{"formula": "heavily tin-doped GaN (P63mc, 2.78% of the nitrogen replaced, 1.2×10²¹ dopant atoms/cm³)", "case": "neutral dopants in a periodic supercell, undoped r2SCAN lattice parameters, without SOC", "xc": "TASK on r2SCAN geometries", "remark": "not checked against measurements", "theoretical mean energy of the second-lowest minority-spin Sn p level in the gap (above the valence band edge) [eV]": 2.10, "theoretical bottom of the second-lowest minority-spin Sn p level in the gap (above the valence band edge) [eV]": 1.93, "theoretical top of the second-lowest minority-spin Sn p level in the gap (above the valence band edge) [eV]": 2.35, "filling of the second-lowest minority-spin Sn p level in the gap [%]": 31, "share on Sn of the second-lowest minority-spin Sn p level in the gap [%]": 35}